Compound, Symmetry, Case, Theory, Remark, Result
titanium dichloride, -, "Zr-on-Ti substitution in a sheet, 1-in-12 replacement", HSE06, -, computed width of the largest electronic gap close to EF 1.496 eV; computed electronic gap between occupied and empty levels 1.496 eV
monoclinic TiPt3CuAg, #6, -, rVV10, doubtful: it includes the strain energy of another functional's geometry, mixing enthalpy with respect to Cmmm TiPt3Ag2 and Cmmm TiPt3Cu2 18.87 meV/atom
NbMoS3Se, Cm, "Bi substituting for Se (next to 3 Mo), 1 in 6", HSE12, -, highest spin magnetic moment among all atomic sites 0.361 Bohr magnetons
LaZrPd2Sb2, P-3m1, -, HSE06, -, density of states within about 0.2 eV of the Fermi energy 0.404 states/eV per atom
Cr3Si-type V3Pt, -, "Cu-on-Pt substitution, 1-in-8 replacement", GGA-PBEsol, -, density of states within about 0.4 eV of the Fermi energy 1.217 states/eV per atom
orthorhombic SrMg2Au, #63, "(110) surface, film thickness 8.2 Å", GGA-PBEsol, -, work function 3.5 eV
rhombohedral Pb4CdSTe4, #166, "(11-20) surface, film thickness 6.6 Å", GGA-PBEsol, -, E_surf 0.4 J/m^2
post-titanite CaGe2O5, -, "Ni-on-Ge substitution (6-fold site), 1-in-8 replacement", RS-DDH, -, computed width of the largest electronic gap close to EF 3.961 eV; computed electronic gap between occupied and empty levels 3.961 eV
1T-niobium disulfide, -, "Pd-on-Nb substitution, 1-in-9 replacement", r2SCAN+D3(BJ), -, unit-cell parameter a 3.402 Å; c-axis length 5.799 Å; average nearest-neighbor distance at the 6-coordinate dopant site 2.400 Å; change in average atomic volume 0.575 %
tetragonal Fe2Ir3Zn, #123, "(101) surface, film thickness 7.8 Å", r²SCAN, doubtful: it includes the strain energy of another functional's geometry, E_surf 2.1 J/m^2
rhombohedral Cs3K2LiBi2, #166, -, mBEEF, -, effective mass of electrons 0.17 mₑ
InSiS3, P-31m, "sheet, 3 layers", MS1, -, electron affinity (EA) 4.3 eV
tetragonal MgZr2Ti, #123, "(110) surface, film thickness 6.4 Å", HSE06, -, work function 3.7 eV
hexagonal ScPdSn, #190, "neutral Sc-on-Pd antisite defect (10-fold site), 36-atom cell, chemical potentials of the pure elements", rMS-RPBEl, doubtful: it includes the strain energy of another functional's geometry, formation energy 3.1 eV
trigonal Y3IrRhPtZn3, #143, "neutral Rh interstitial, 27-atom cell, chemical potentials of the pure elements", r2SCAN+SOC, doubtful: it includes the strain energy of another functional's geometry, formation energy 1.3 eV
rhombohedral Al8As3PSb4, #166, -, LAK, -, density of states within about 0.4 eV of the Fermi energy 0.324 states/eV per atom
monoclinic V5Ru2, #12, "(001) surface, film thickness 13.1 Å", r2SCAN+SOC, -, density of states within about 0.2 eV of the Fermi energy 0.810 states/eV per atom
Cs2TcBr6, -, "(110) slab, approximately 11 Å thick, indexed in the unit cell of the ordered structure", HSE06, "doubtful: the run may have ended in a false, metastable or unconverged electronic or spin state", density of states within about 0.2 eV of the Fermi energy 0.568 states/eV per atom
rhombohedral Mg4Pt2Ag, #166, "(10-11) surface, film thickness 11.5 Å", HSEsol, -, computed bandgap energy 0.0 eV
monoclinic Sc3InAl3N7, #8, "Pb-on-Sc substitution (site 3 of 3), 1-in-9 replacement", HSE06, -, M_tot per cell 1 Bohr magnetons; highest spin magnetic moment among all atomic sites 0.200 Bohr magnetons
tetragonal YCu4As2, #136, "(100) surface, film thickness 11.0 Å", SevenNet-0 (machine-learned potential), -, E_surf 0.9 J/m^2
CdI2-type silicon disulfide, -, "Cd-on-Si substitution, 1-in-9 replacement", r2SCAN+rVV10, -, substitution energy 2.7 eV
monoclinic Sb4STe5, #8, "2D sheet, N = 3 layers", r2SCAN+D4, doubtful, electron affinity (EA) 4.2 eV
V2MnGeN, I4/mcm, -, r²SCAN, doubtful: it includes the strain energy of another functional's geometry, formation energy -0.6 eV/atom